Calculated properties

LiMnBO₃ (P6̄, #174) | r2SCAN+U and HSE06 | high-frequency dielectric constant ε∞: 2.96 | ionic dielectric constant ε_ion: 4.18 | refractive index (RI): 1.72 | n_max − n_min: 0.049 | optical reflectivity at photon energies below Eg: 0.070 | high-frequency polarizability α∞: 5.70 Å³ per formula unit
monoclinic SnF₂ | r²SCAN | high-frequency dielectric constant ε∞: 3.46 | ionic dielectric constant ε_ion: 19.5 | refractive index (RI): 1.86 | n_max − n_min: 0.091 | optical reflectivity at photon energies below Eg: 0.090 | high-frequency polarizability α∞: 5.67 Å³ per formula unit
cubic K₂LiAlF₆ (Fm3̄m, #225) | HSE06 | high-frequency dielectric constant ε∞: 1.99 | refractive index (RI): 1.41 | n_max − n_min: 0.000 | optical reflectivity at photon energies below Eg: 0.029 | high-frequency polarizability α∞: 7.10 Å³ per formula unit; vs measured: K2LiAlF6 (phase not stated): refractive index = 1.391 (at 589 nm, middle principal value)
PbLa₃VO₈ (Cmcm, #63) | HSE06 | high-frequency dielectric constant ε∞: 4.17 | refractive index (RI): 2.04 | n_max − n_min: 0.017 | optical reflectivity at photon energies below Eg: 0.117 | high-frequency polarizability α∞: 25.6 Å³ per formula unit
Rb₃As (P6₃/mmc, #194) | HSE06 | high-frequency dielectric constant ε∞: 6.34 | refractive index (RI): 2.52 | n_max − n_min: 0.204 | optical reflectivity at photon energies below Eg: 0.186 | high-frequency polarizability α∞: 25.5 Å³ per formula unit
HfTiO₄ (Cmmm, #65) | HSE06 | high-frequency dielectric constant ε∞: 5.01 | refractive index (RI): 2.24 | n_max − n_min: 0.214 | optical reflectivity at photon energies below Eg: 0.146 | high-frequency polarizability α∞: 9.40 Å³ per formula unit; vs measured: HfTiO4 (orthorhombic, Pbcn): refractive index = 2.08 (film, at 550 nm, as deposited, XPS Hf:Ti 0.48:0.52)
CaInBr3 (Cmcm) | HSE06 | high-frequency dielectric constant ε∞: 3.93 | refractive index (RI): 1.98 | n_max − n_min: 0.015 | optical reflectivity at photon energies below Eg: 0.109 | high-frequency polarizability α∞: 18.7 Å³ per formula unit
PtAuF6 (P-1) | r2SCAN and HSE06 | high-frequency dielectric constant ε∞: 3.29 | ionic dielectric constant ε_ion: 2.09 | refractive index (RI): 1.81 | n_max − n_min: 0.189 | optical reflectivity at photon energies below Eg: 0.084 | high-frequency polarizability α∞: 11.6 Å³ per formula unit
Bi₂Sn₃Te₆ (R3̄m, #166) | r2SCAN and r2SCAN+rVV10 | high-frequency dielectric constant ε∞: 36.2 | ionic dielectric constant ε_ion: 255 | refractive index (RI): 6.01 | n_max − n_min: 0.950 | optical reflectivity at photon energies below Eg: 0.511 | high-frequency polarizability α∞: 80.3 Å³ per formula unit
KSbF₆ (P4₂/mcm, #132) | r²SCAN (remark: has imaginary modes) | high-frequency dielectric constant ε∞: 1.89 | ionic dielectric constant ε_ion: 3.99 | refractive index (RI): 1.38 | n_max − n_min: 0.003 | optical reflectivity at photon energies below Eg: 0.025 | high-frequency polarizability α∞: 7.28 Å³ per formula unit
NaHF₂ (R3̄m, #166) | HSE06 | high-frequency dielectric constant ε∞: 1.66 | refractive index (RI): 1.29 | n_max − n_min: 0.074 | optical reflectivity at photon energies below Eg: 0.016 | high-frequency polarizability α∞: 2.01 Å³ per formula unit; vs measured: refractive index = 1.26 (at 589 nm, middle principal value)
stannite-type CuZn₂GaSe₄ | r²SCAN | high-frequency dielectric constant ε∞: 7.69 | ionic dielectric constant ε_ion: 2.73 | refractive index (RI): 2.77 | n_max − n_min: 0.024 | optical reflectivity at photon energies below Eg: 0.221 | high-frequency polarizability α∞: 29.4 Å³ per formula unit